Crystal, Space group, Theory, ΔEf [eV per atom]
Y₂Bi₂O₇, P2₁, r2SCAN, -2.3